BeMg₂Te₃ (Cmc2₁) by r2SCAN => average volume per atom 30 Å³ per atom